DFT-r2SCAN gives Ba3YIn4 in P4/mmm a per-atom electron population of the occupied In(5p) states of 2.5 and a mean energy of the filled indium 5p states measured from the Fermi level of -1.29 eV.
DFT-r2SCAN predicts that LaPt₄Si in Cmcm has a per-atom electron population of the occupied La(5d) states of 2.2, a mean energy of the filled lanthanum 5d states measured from the Fermi level of -3.53 eV, a per-atom electron population of the occupied La(4f) states of 0.2, a mean energy of the filled lanthanum 4f states measured from the Fermi level of -2.69 eV, a per-atom electron population of the occupied Pt(5d) states of 9.0 and a mean energy of the filled platinum 5d states measured from the Fermi level of -3.66 eV.
DFT-r2SCAN gives Hf₆MoFe₅ in Cmmm a per-atom electron population of the occupied Hf(5d) states of 3.1, a mean energy of the filled hafnium 5d states measured from the Fermi level of -2.12 eV, a per-atom electron population of the occupied Mo(4d) states of 5.6, a mean energy of the filled molybdenum 4d states measured from the Fermi level of -1.61 eV, a per-atom electron population of the occupied Fe(3d) states of 6.9 and a mean energy of the filled iron 3d states measured from the Fermi level of -1.57 eV.
r2SCAN+rVV10 gives C₁₆H₁₂ClNOS in P1̄ a per-atom electron population of the occupied C(2p) states of 2.7, a band center ε_2p − E_VBM of occupied C states of -4.97 eV, a per-atom electron population of the occupied H(1s) states of 0.7, a band center ε_1s − E_VBM of occupied H states of -5.93 eV, a per-atom electron population of the occupied O(2p) states of 4.6 and a band center ε_2p − E_VBM of occupied O states of -3.56 eV.
r2SCAN+rVV10 predicts that C₁₀H₆O₄N₄ in Fmmm has a per-atom electron population of the occupied C(2p) states of 2.3, a band center ε_2p − E_VBM of occupied C states of -5.75 eV, a per-atom electron population of the occupied H(1s) states of 0.5, a band center ε_1s − E_VBM of occupied H states of -7.75 eV, a per-atom electron population of the occupied O(2p) states of 4.7 and a band center ε_2p − E_VBM of occupied O states of -3.62 eV.
r2SCAN+rVV10 predicts that Tl₃AtCl₂ in C2/c has a per-atom electron population of the occupied Tl(6s) states of 1.9, a band center ε_6s − E_VBM of occupied Tl states of -4.43 eV, a per-atom electron population of the occupied Tl(6p) states of 0.8, a per-atom electron population of the occupied At(6p) states of 5.1, a band center ε_6p − E_VBM of occupied At states of -1.80 eV and a per-atom electron population of the occupied Cl(3p) states of 5.5.
DFT-r2SCAN predicts that BaSrAgAu in Amm2 has a per-atom electron population of the occupied Ba(5p) states of 6.0, a mean energy of the filled barium 5p states measured from the Fermi level of -14.27 eV, a per-atom electron population of the occupied Ag(4d) states of 9.9, a mean energy of the filled silver 4d states measured from the Fermi level of -5.13 eV, a per-atom electron population of the occupied Au(5d) states of 9.9 and a mean energy of the filled gold 5d states measured from the Fermi level of -4.54 eV.
DFT-r2SCAN gives Bi₆UO₁₂ in R3̄ a per-atom electron population of the occupied Bi(6s) states of 1.7, a band center ε_6s − E_VBM of occupied Bi states of -7.95 eV, a per-atom electron population of the occupied Bi(6p) states of 1.3, a band center ε_6p − E_VBM of occupied Bi states of -3.33 eV, a per-atom electron population of the occupied U(6d) states of 1.7 and a band center ε_6d − E_VBM of occupied U states of -3.51 eV.
DFT-r2SCAN predicts that K₄Ti₃S₁₄ in C2/c has a per-atom electron population of the occupied K(3p) states of 6.0, a band center ε_3p − E_VBM of occupied K states of -13.42 eV, a per-atom electron population of the occupied Ti(3d) states of 2.7, a band center ε_3d − E_VBM of occupied Ti states of -2.37 eV, a per-atom electron population of the occupied S(3p) states of 4.5 and a band center ε_3p − E_VBM of occupied S states of -2.81 eV.
DFT-r2SCAN predicts that MnAu7In2Sb2 in I4/mmm has a per-atom electron population of the occupied Mn(3d) states of 5.4, a mean energy of the filled manganese 3d states measured from the Fermi level of -3.75 eV, a per-atom electron population of the occupied Au(5d) states of 9.7, a mean energy of the filled gold 5d states measured from the Fermi level of -4.96 eV, a per-atom electron population of the occupied In(5s) states of 1.5 and a mean energy of the filled indium 5s states measured from the Fermi level of -5.22 eV.
r2SCAN+rVV10 predicts that C15H11NO2S6 in P-1 has a per-atom electron population of the occupied C(2p) states of 2.5, a band center ε_2p − E_VBM of occupied C states of -6.46 eV, a per-atom electron population of the occupied H(1s) states of 0.6, a band center ε_1s − E_VBM of occupied H states of -7.01 eV, a per-atom electron population of the occupied O(2p) states of 4.0 and a band center ε_2p − E_VBM of occupied O states of -6.12 eV.
r2SCAN+rVV10 predicts that CsLiBeI4 in P21/m has a per-atom electron population of the occupied Cs(5p) states of 6.0, a band center ε_5p − E_VBM of occupied Cs states of -7.94 eV, a per-atom electron population of the occupied I(5p) states of 5.4 and a band center ε_5p − E_VBM of occupied I states of -1.72 eV.